Simulation summary

Calculations on a free-standing 1.12 nm thick (111) film of ruthenium aluminide (Pm$\bar{3}$m) (13-atomic-layer slab, Al termination on both surfaces, ordered O overlayer adsorbed on the upper one at a coverage of 6.5 atoms/nm²) with r²SCAN yield a height of O above the film's highest atom of 0.92 Å, a shortest distance from adsorbed O to Al of 1.73 Å and a shortest distance from adsorbed O to Ru of 1.95 Å.

Calculations on CH$_3$C(CH$_2$)NC(CH$_2$)NC(CH$_3$)CH$_3$* → CH$_3$C(CH$_2$)NC(CH$_2$)NC(CH$_2$)CH$_3$* + H* on Al/Cu-terminated η2-CuAl(001) (axes b < c < a) with rev-vdW-DF2 (remark: not checked against measurements) yield a reaction energy (each species adsorbed separately) of 0.14 eV.

With HSE, we obtain for a cobalt-for-titanium substitution in rutile titanium dioxide (overall spin moment 3 μB when the defect charge is +2, 2 μB when it is +1) (remark: the same atoms are lower as another defect; one charge is never the lowest (negative U); depends on the cell's size; the host also self-traps holes; such energies were too low in their lab check) a vertical photoionization energy (hole release from charge +2) of 1.65 eV.

With GGA-PBEsol, we obtain for silver interfacial diffusion at the coincidence-lattice interface of Ir(111) against O-terminated SiO$_2$ α-quartz (0001) (surface cell ratio 13:4, misorientation 13.9°, ε1 = -0.4% and ε2 = -0.4% in SiO$_2$) (remark: the same calculation in r2SCAN missed its lab check; an idealized interface) an activation energy including any defect formation (along [-101]) of 2.02 eV, an activation energy including any defect formation (along [1-21]) of 2.02 eV, an activation energy in the easiest direction minus the bulk's of -2.39 eV and an activation energy in the easiest direction minus the bulk's, plus the segregation energy of -4.03 eV.

Calculations on the reaction NiH2* → NiH2(g) at the added Ni atom (originally bonded to 4 Cl) on (10$\bar{1}$4) surface of NiCl$_2$ with one extra NiCl$_2$ unit (A = 1.44 nm² per surface cell) with HSE06-D3(BJ)//r²SCAN+rVV10 (remark: not checked against measurements; a state may be metastable; another spin state is close in energy) yield a desorption energy of the etch product of 2.08 eV.

With r²SCAN+rVV10, we obtain for the reaction Si-O + HCl → Si-Cl + H-O of one molecule with one Si-O bond in bond-switching model of amorphous SiO$_2$ at normal density (at the saddle point, site: 1.63 Å Si–O bond selected for low product energy, Si coordinated by 4 O, leaving O by 2 Si, angle to the bond 130°) (remark: the glass is a bond-switching model) a distance from the attacked Si to the leaving O of 1.78 Å, a distance from the attacked Si to the molecule's Cl of 2.54 Å, a distance from the molecule's Cl to the transferred H of 1.73 Å and a distance from the leaving O to the transferred H of 1.08 Å.

Calculations on the complex between the products MoH$_3$Cl and HCl of the gas-phase MoH$_2$Cl$_2$ + H$_2$ protolysis (multiplicity = 3) with PW6B95-D3(BJ)//ωB97X-D3(BJ) (remark: not checked against measurements) yield an enthalpy at 298 K relative to the separated reactants of 106.3 kJ/mol.

Calculations on SiC (F-43m) (in biaxial tension in (111), equal strains in the plane, free along its normal) with GGA-PBEsol yield a mean in-plane true stress (at 0.8% biaxial strain) of 4.60 GPa, a mean in-plane true stress (at 2% biaxial strain) of 10.9 GPa, a mean in-plane true stress (at 4% biaxial strain) of 19.9 GPa, a mean in-plane true stress (at 6% biaxial strain) of 27.3 GPa, a mean in-plane true stress (at 8% biaxial strain) of 33.3 GPa and a mean in-plane true stress (at 10% biaxial strain) of 37.9 GPa.

With HSE, we obtain for an O vacancy with added 2 H near the interface of monoclinic HfO2(001) on amorphous SiO2 (0.2 Å into the monoclinic HfO2 from interface 1) (remark: one site in one model) a net spin moment (charge state -2) of 0.00 μB.

With RPBE//rev-vdW-DF2, we obtain for HI* → H* + I* on C$_6$H$_6$-precovered Mo(110) (1.7 C$_6$H$_6$/nm²) (lateral cell area: 1.75 nm²) an activation barrier from the adsorbed reactant of 0.06 eV and a reverse activation barrier from the separately adsorbed products of 2.42 eV.

With ωB97X-D3(BJ), we obtain for the transition state of the gas-phase protolysis SiH2INH2 + NH3 → SiH2(NH2)2 + HI (singlet path, step 1 of 2) a Si-I distance (bond that the reaction breaks) of 2.78 Å, a Si-I Mayer bond order (bond that the reaction breaks) of 0.68, a H-N distance (bond that the reaction breaks) of 1.02 Å, a H-N Mayer bond order (bond that the reaction breaks) of 0.94, a Si-N distance (bond that the reaction forms) of 1.96 Å and a Si-N Mayer bond order (bond that the reaction forms) of 0.68.

Calculations on a hafnium-for-silicon substitution in beta-silicon nitride (defects of charge -2 at 1×10²⁰ cm⁻³, no scattering by free electrons or holes, mean over crystal directions) with PBEsol (partly with r²SCAN force constants) + T-matrix and Boltzmann transport (remark: the same calculation in r2SCAN missed its lab check on dopants that give free carriers; this method makes the pure crystal's conductivity far too high) yield a lattice thermal conductivity at 300 K (with only the defect's mass change) of 59.2 W/(m K).

With optB86b-vdW on r²SCAN geometries, we obtain for Bi migration by the vacancy mechanism in Ni2Si (Pnma) (starting from Bi on Ni's site and a vacancy of Ni, whose lowest pair has Bi moved to Si's site, axes b < a < c) (remark: the same calculation in r2SCAN missed its lab check; an upper bound) an activation energy of diffusion at a fixed vacancy concentration of 0.70 eV.

With HSE, we obtain for an yttrium-for-hafnium substitution in ferroelectric orthorhombic hafnium oxide (charge 0, spin 1/2, about C1 symmetry, nucleus: O with 2 Hf at 2.02 to 2.13 Å and 1 Y at 2.43 Å, 2.34 Å from the atom with the most spin) (remark: a lower, rearranged state exists; the defect's images may have set the spin's place; the electron may be partly the host's own) an isotropic ¹⁷O hyperfine coupling a of -41.9 MHz, an axial ¹⁷O hyperfine coupling b (A∥ = a + 2b) of -59.1 MHz, a quadrupole coupling eQVzz/h of ¹⁷O of -6.08 MHz, a field-gradient asymmetry η of 0.49, a net spin on the atom (in its Voronoi cell) of 0.367 electrons and a net s spin on the atom (in its PAW sphere) of 0.008 electrons.

Calculations on a chromium-for-yttrium substitution in trigonal yttrium oxyfluoride (optimal growth conditions for doping, Cr at 0 eV and Y at -3.71 eV on a chemical-potential scale where the pure elements are 0) with r²SCAN with HSE06 band edges (remark: not checked against measurements) yield a formation energy with Fermi level at valence band top (charge +3) of -3.34 eV, a formation energy with Fermi level at valence band top (charge +2) of -2.37 eV, a formation energy with Fermi level at valence band top (charge +1) of -0.89 eV, a formation energy with Fermi level at valence band top (charge 0) of 2.20 eV, a formation energy with Fermi level at valence band top (charge -1) of 6.14 eV and a formation energy with Fermi level at valence band top (charge -2) of 12.00 eV.

Calculations on Sr on Zr's site in monoclinic ZrO2 (P21/c) (net spin 1 μB at charge +1 and 0 μB at charge 0) with DD-r²SCAN (remark: the same atoms are lower as another defect) yield a mass-weighted displacement ΔQ between the charge states (+1/0) of 3.11 amu^½ Å and a largest displacement of an atom between the charge states (+1/0) of 0.28 Å.